1. FeVO4 (Cmcm), (001) surface, ending in half a plane of Fe over O: r2SCAN+U sphere-integrated magnetisation of the outermost iron atoms 3.74 μB
2. K2 Ni1 O2 (No. 139), (001)-oriented surface, outermost layer K, subsurface O: r2SCAN+U sphere-integrated magnetisation of the outermost nickel atoms 1.36 μB
3. F6 Ni1 Sr1 Zn1 (No. 163), (10-10)-oriented surface, outermost layer 4 F, subsurface ZnNi: r2SCAN+U sphere-integrated magnetisation of the outermost nickel atoms 1.66 μB
4. Ag1 F1 O1 (No. 2), (001)-oriented surface, outermost layer half a plane of O, subsurface half a plane of O and Ag: r²SCAN sphere-integrated magnetisation of the outermost oxygen atoms 0.54 μB
5. Ca3 Cr3 O16 P4 (No. 2), (100)-oriented surface, outermost layer Ca, subsurface O: r2SCAN+U sphere-integrated magnetisation of the outermost chromium atoms 3.05 μB
6. Cr1 Fe1 O3 (No. 148), (01-12)-oriented surface, outermost layer 2 O, subsurface Fe: r2SCAN+U sphere-integrated magnetisation of the outermost iron atoms 3.73 μB, sphere-integrated magnetisation of the outermost chromium atoms 2.26 μB
7. thortveitite-type nickel pyroarsenate, (110)-oriented surface, outermost layer 2 O, subsurface Ni: r2SCAN+U sphere-integrated magnetisation of the outermost nickel atoms 1.68 μB
8. Co2CrAl (Fm-3m), (110) surface, ending in Co2CrAl over Co2CrAl: r²SCAN sphere-integrated magnetisation of the outermost cobalt atoms 1.26 μB, sphere-integrated magnetisation of the outermost chromium atoms 2.47 μB
9. Cu3 Fe1 S4 (No. 121), (101)-oriented surface, outermost layer half a plane of Cu, subsurface S, Cu, S and Fe: r²SCAN sphere-integrated magnetisation of the outermost iron atoms 3.08 μB
10. SrFe2As2 (I4/mmm), (001) surface, ending in half a plane of Sr over As: r²SCAN sphere-integrated magnetisation of the outermost iron atoms 2.89 μB
11. Bi6RuO12 (P-1), (10-1) surface, ending in Bi over O and BiO: r²SCAN sphere-integrated magnetisation of the outermost ruthenium atoms 1.11 μB
12. Co1 Pt1 (No. 51), (101)-oriented surface, outermost layer Co, subsurface Pt: r²SCAN sphere-integrated magnetisation of the outermost cobalt atoms 2.21 μB, sphere-integrated magnetisation of the outermost platinum atoms 0.44 μB
13. copper selenite (No. 2), (010)-oriented surface, outermost layer O, subsurface O and Cu: r²SCAN sphere-integrated magnetisation of the outermost copper atoms 0.64 μB
14. Y2FeCrO6 (P21/c), (010) surface, ending in 2 O over Y: r2SCAN+U sphere-integrated magnetisation of the outermost iron atoms 3.78 μB, sphere-integrated magnetisation of the outermost chromium atoms 2.23 μB
15. KNiGa2(PO4)3·2H2O (No. 15), (20-1)-oriented surface, outermost layer O, subsurface O, O and O: r2SCAN+U sphere-integrated magnetisation of the outermost nickel atoms 1.69 μB
16. Co1 Ru1 (No. 51), (001)-oriented surface, outermost layer Co, subsurface Ru: r²SCAN sphere-integrated magnetisation of the outermost cobalt atoms 1.99 μB, sphere-integrated magnetisation of the outermost ruthenium atoms 0.31 μB
17. F6 Si1 V1 (No. 148), (11-20)-oriented surface, outermost layer F, subsurface F and F: r2SCAN+U sphere-integrated magnetisation of the outermost vanadium atoms 2.25 μB
18. Ga1 O3 V1 (No. 194), (0001)-oriented surface, outermost layer half a plane of GaO, subsurface O: r2SCAN+U sphere-integrated magnetisation of the outermost vanadium atoms 1.58 μB
19. F1 Mn1 Sb1 Sr1 (No. 129), (101)-oriented surface, outermost layer Sr, subsurface MnF: r²SCAN sphere-integrated magnetisation of the outermost manganese atoms 4.20 μB
20. Ba2VO4 (I4/mmm), (100) surface, ending in Ba2VO4 over Ba2VO4: r2SCAN+U sphere-integrated magnetisation of the outermost vanadium atoms 0.74 μB
21. Eu1 Li1 Sb1 (No. 62), (001)-oriented surface, outermost layer Eu, subsurface Sb: r2SCAN+rVV10 sphere-integrated magnetisation of the outermost europium atoms 6.93 μB
22. Mn2 Ni1 O6 (No. 162), (10-10)-oriented surface, outermost layer MnO2, subsurface NiO2: r²SCAN sphere-integrated magnetisation of the outermost manganese atoms 0.78 μB, sphere-integrated magnetisation of the outermost nickel atoms 1.58 μB
23. Ba3 Ir2 Ni1 O9 (No. 194), (0001)-oriented surface, outermost layer half a plane of Ni, subsurface BaO3: r²SCAN sphere-integrated magnetisation of the outermost nickel atoms 1.41 μB, sphere-integrated magnetisation of the outermost iridium atoms 0.76 μB
24. Sn1 V3 (No. 223), (100)-oriented surface, outermost layer half a plane of V, subsurface V2Sn: r²SCAN sphere-integrated magnetisation of the outermost vanadium atoms 2.14 μB